{"compound": "gas-phase negative ion formation via e⁻ + NiO(OH) → Ni(OH) + O⁻", "method": "ωB97M-V//ωB97X-D3(BJ)", "remark": "not checked against measurements", "thermochemical threshold at 0 K [eV]": 2.22}
{"compound": "AlN(0001) with θ(NH2) = 0.75 and θ(NH3) = 0.25 per top-layer Al atom", "system": "reaction N-H* + RuCp2 → N-Ru(C5H5)* + CpH (RuCp2 = bis(cyclopentadienyl)ruthenium), 1.00 nm² supercell", "method": "rev-vdW-DF2//r2SCAN+rVV10", "remark": "not checked against measurements; the polar slab has an unscreened field", "net reaction energy with reactants and products at infinite separation [eV]": 1.21}
{"compound": "hydroxylated monoclinic ZrO2(-111) with 4.5 bridging OH nm⁻²", "system": "reaction O-H* + MoCl5 → O-MoCl4* + HCl at a full inhibitor layer of acetylacetone (enol) (bound by Hacac + OH* → C5H7O2* + H2O; 3.0 per nm²), 1.33 nm² surface unit cell, gas-phase pressure of 10 Pa", "method": "transition-state theory on r2SCAN+rVV10", "remark": "not checked against measurements; an unconfirmed saddle; the adsorbed precursor is ionized, so this holds only at about one per cell; with estimated vibrations", "Arrhenius activation energy for reaction from the adsorbed state (400 °C) [eV]": 1.86, "log10 of the pre-exponential factor for the reaction from the adsorbed state in s⁻¹ at 400 °C": 12.4, "lg(k/s⁻¹) for the reaction starting from the adsorbed state, 400 °C": -1.6}
{"compound": "bcc Mo(110)/S/bcc Mo(110) junction with 7.1 S atoms per nm²", "system": "stack order bottom → top, close-packed rows ∥", "method": "r2SCAN", "remark": "this method missed its lab check; an idealized interface; the parted faces rebuild", "W_sep (weakest cleavage plane) [J/m2]": 2.84}
{"compound": "single Mo adatom on W(110) with Co in a quarter of its top layer", "method": "PBEsol", "remark": "the same calculation in r2SCAN+rVV10 missed its lab check on metal adatoms; the added element's arrangement is assumed", "energy change on adsorbing an isolated atom on the surface (negative if bound) [eV]": -6.514}
{"compound": "clean Cu2O(111) surface", "system": "ordered monolayer of the phosphonic acid C11H23O3P (R-PO(OH)2 → RPO3H* + H*, R = undec-10-enyl, H* on a surface anion), packing density 3.23 molecules/nm², 1 per supercell", "method": "rev-vdW-DF2", "remark": "a non-stoichiometric surface may be more stable; includes a rearrangement of the surface", "n(gauche) for the tail bonds [per cell]": 0, "average number of molecule–surface bonds [per molecule]": 1, "d(O_mol–Cu_surf) [Å]": 1.85}
{"compound": "amorphous Al2O3 with 7.2 OH per nm²", "system": "full inhibitor layer of pentanenitrile (bound by BuCN + H* → C5H10N*), 1.11 nm² cell, 4.5 molecules per nm²", "method": "optB88-vdW//r2SCAN+rVV10", "remark": "r2SCAN+rVV10 missed its lab check on layers' densities and losses; one patch of a glass that a learned potential made; sensitive to the site; the slab has a lower form; this layer may not form", "average reaction energy per molecule [eV]": -1.18, "re-adsorption reaction energy of the least strongly bound molecule [eV]": -0.91}
{"compound": "clean Si(001)-2×1", "system": "reaction SnCl2(g) → SnCl2* (addition to dangling bonds; the Sn atom bridges the two sites) at neighbouring atoms of two dimers in one row (bare Si and bare Si), 2.36 nm² cell", "method": "r2SCAN+rVV10", "remark": "other bonds change too", "zero-point correction to the reaction energy (from the separated reactants to the product) [eV]": 0.04}
{"compound": "amorphous InGaZnO4 with a low mass density of 5.24 g cm⁻³", "system": "O atom (neighbours Zn at 1.83 Å (which has 4 O), Zn at 1.95 Å (4 O), In at 2.13 Å (5 O); 2.4 Å from the defect) at interstitial H (charge -1; as H on metal; nearest metals In at 1.8 Å, In at 1.9 Å, Zn at 2.8 Å, Zn at 3.0 Å and Zn at 3.3 Å)", "method": "HSE06 ΔSCF on r2SCAN geometries", "remark": "not checked against measurements; a learned potential made the glass; usually not the lowest form at this charge; includes a lasting rearrangement of the glass; without the cell's charged background, about 0.2 eV higher per unit of positive charge", "ΔBE(O 1s) relative to the O mean in the defect-free film [eV]": -1.18}
{"compound": "polar Pca2₁ ZrO2 containing Bi on 18.8% of cation sites together with compensating O-site vacancies on 4.69% of O sites", "system": "at zero stress, single quasirandom Zr26Bi6O61 supercell without domain walls, tensor axes: 1 long axis, 3 along P (P = 0 in fluorite)", "method": "HSE06", "remark": "not checked against measurements; a more distorted form of the stress-free polar phase is lower", "C11 [GPa]": 239, "C22 [GPa]": 248, "C33 [GPa]": 307, "C23 [GPa]": 110, "C13 [GPa]": 72, "C12 [GPa]": 85}
{"compound": "ruthenium metal", "space_group": "Fm-3m", "system": "Mg_Ru at the ISF on the (111) plane", "method": "r2SCAN (VASP)", "remark": "not checked against measurements; the reference site may not be converged", "E_seg at the site nearest the fault plane, negative for binding [eV]": 0.405, "segregation energy at the lowest-energy site near the fault (negative = bound) [eV]": -0.113}
{"compound": "reaction SiBr2I2(g) + e⁻ → SiBrI2⁺(g) + Br⁻(g) + e⁻", "method": "PBE0-D3(BJ)//ωB97X-D3(BJ)", "remark": "not checked against measurements", "thermochemical threshold at 0 K [eV]": 7.71}
{"compound": "gas-phase dissociative ionization e⁻ + RuCp(allyl)(CO) → RuCp(allyl)⁺ + CO + 2 e⁻", "method": "B2GP-PLYP-D3(BJ)//ωB97X-D3(BJ)", "remark": "not checked against measurements", "thermochemical threshold at 0 K [eV]": 9.04}
{"compound": "SiOCH, modeled as methylated amorphous SiO2 with 2.8 Si-CH3 and 1.4 OH per nm²", "system": "reaction O-H* + AlCl3 → O-AlCl2* + HCl at a full inhibitor layer of (dimethylamino)trimethylsilane (bound by SiMe3(NMe2) + H* → SiC3H9* + C2H7N; 0.7 per nm²), 1.45 nm² surface unit cell, gas-phase pressure of 10 Pa", "method": "transition-state theory on HSE06-D3(BJ)//r2SCAN+rVV10", "remark": "not checked against measurements; from a constrained structure, not a true saddle; one patch of a glass that a learned potential made; the slab may have a lower form; with estimated vibrations", "log₁₀ of the net reaction rate per surface site (s⁻¹) at 150 °C, side reactions ignored": -8.1, "log₁₀ of the net reaction rate per surface site (s⁻¹) at 250 °C, side reactions ignored": -6.1, "log₁₀ of the net reaction rate per surface site (s⁻¹) at 350 °C, side reactions ignored": -5.1}
{"compound": "zinc(II) oxide", "space_group": "P63mc", "system": "wurtzite, (0001)[2-1-10] shear, all other stress components relaxed", "method": "r2SCAN", "relative volume change at 1.4% shear strain [%]": 0.0, "relative volume change at 3.5% shear strain [%]": -0.1, "relative volume change at 7% shear strain [%]": -0.2, "relative volume change at 10.5% shear strain [%]": -0.5, "relative volume change at 14% shear strain [%]": -0.9, "relative volume change at 17.5% shear strain [%]": -1.5}
{"compound": "gaseous Sn(SiH3)3", "system": "name: tris(silyl)tin", "method": "r2SCAN-D4//ωB97X-D3(BJ)", "remark": "not checked against measurements", "vertical IP [eV]": 7.52, "adiabatic ionization energy [eV]": 6.90, "vertical electron affinity EA_v [eV]": 1.70, "adiabatic EA [eV]": 2.56, "VDE of the anion [eV]": 3.26}
{"compound": "monoclinic HfO2(001) film on an amorphous SiO2 substrate", "system": "O atom (bonded to 2 Si at 1.64 to 1.65 Å and 1 Hf at 2.48 Å; 1.7 Å from the defect's centre; 0.7 Å into the amorphous SiO2 from the interface) at an O vacancy (charge +2; 0.2 Å into the monoclinic HfO2 from the interface) in a stack", "method": "HSE06 ΔSCF", "remark": "atoms' shifts narrowly missed their lab check; one small model of the interface; includes a wider rearrangement of the stack; atoms move off their sites; the defect has rebonded away from its first site; not converged with the cell's size; includes this model's interface dipole", "ΔBE of O 1s (reference: mean line inside monoclinic HfO2, defect absent) [eV]": 2.31}
{"compound": "4-atom W nanocluster on a single-layer 1T-HfS2 nanosheet", "system": "most stable isomer not lying flat on the surface", "method": "r2SCAN+rVV10", "shortest W-W bond length in the cluster [Å]": 2.40, "shortest adsorbate–S(surface) distance [Å]": 2.39, "Bader net charge on the supported cluster (positive = electron-deficient) [e]": 1.88, "net spin magnetisation of the cluster by Hirshfeld partitioning [μB]": 0.0, "adhesion energy from a single-point free-cluster reference at the supported geometry (positive if bound) [eV]": 8.87}
{"compound": "decomposition of adsorbed CH2CH to adsorbed CH2 and adsorbed CH on the Cu(111) surface", "method": "rev-vdW-DF2", "stretched C–C distance of the dissociating bond in the transition state [Å]": 2.29, "ν_imag of the transition state (magnitude, slab frozen) [cm^-1]": 113, "Bader charge on the adsorbate in the transition state (net) [e]": -0.84, "ZPE difference between transition state and initial state [eV]": -0.11}
{"compound": "the aqueous oxidation of the Si-Si bond of Si(OH)3-SiH3 (a cluster model of silicon) by HO2⁻", "system": "3 further explicit waters, etchant at 1 mol/L, multistep oxidation", "method": "r2SCAN-D4/SMD//B3LYP-D4", "remark": "this method missed its lab check", "Gibbs free energy of the reactant complex relative to the separated reactants at 25 °C [kJ mol⁻¹]": -17.5, "relative Gibbs energy of TS1 (Si-O formation, 25 °C, separated reactants taken as zero) [kJ mol⁻¹]": 10.7, "relative Gibbs energy of the intermediate adduct (25 °C, separated reactants taken as zero) [kJ mol⁻¹]": -2.3, "G_rel of TS2 (Si–O formation + Si–Si scission + O–O scission + H transfer, 25 °C, zero at isolated reactants) [kJ mol⁻¹]": -13.3, "relative free energy of the product complex (PC) at 25 °C, with the sum of the isolated reactants set to zero [kJ mol⁻¹]": -554.7}
{"compound": "H-terminated Ge(100)-(2×1) with one H per dimer atom", "system": "reaction Ge-H* + InMe3 → Ge-InMe2* + CH4 (ligand exchange on a hydrogen-ended surface), 1.28 nm² surface cell", "method": "rev-vdW-DF2//r2SCAN+rVV10", "remark": "not checked against measurements", "barrier height referenced to the adsorbed state [eV]": 0.78, "transition-state energy relative to the separated reactants [eV]": 0.31, "reverse reaction barrier relative to the adsorbed product state [eV]": 1.90, "overall energy barrier including desorption (largest rise from any state to a later one) [eV]": 0.78}
{"compound": "SiMe2Cl2 adsorbed on bare Rh(111)", "system": "coverage 1.01 per nm², intact", "method": "r2SCAN+rVV10", "remark": "at best metastable, as a reacted form is lower in r2SCAN+rVV10", "shortest Cl-Rh bond length between adsorbate and surface [Å]": 2.60, "largest Δr(Si–Cl) upon adsorption [Å]": 0.025, "largest Δr(Si–C) upon adsorption [Å]": -0.010}
{"compound": "amorphous Si3N4 with 4.3 NH2 and 4.3 NH per nm², carrying the product of N-H* + Mo(NMe2)4 → N-Mo(NMe2)3* + HNMe2", "system": "reaction Mo(NMe2)3* + H2 → MoH(NMe2)2* + HNMe2, 1.16 nm² surface unit cell, gas-phase pressure of 10 Pa", "method": "transition-state theory on HSE06-D3(BJ)//r2SCAN+rVV10", "remark": "not checked against measurements; a structure isn't fully relaxed; its edge-sharing tetrahedra may be unusually reactive; one patch of a glass that a learned potential made; the reference surface relaxed to a lower form; the slab has a lower form", "decadic logarithm of the reverse reaction rate constant, k in s⁻¹, at 250 °C": 8.1}
{"compound": "monoclinic hafnium dioxide", "space_group": "P21/c", "system": "C-for-O substitution (C_O), O site surrounded by 4 Hf atoms averaging 2.20 Å away, m_tot(q = 0) = 0 μB, m_tot(q = -1) = 1 μB", "method": "HSE06", "remark": "one charge is never the lowest (negative U); a lower electronic state was found; such values missed their lab check", "reorganization energy in charge state 0, from the optimized geometry of charge state -1 [eV]": 1.98}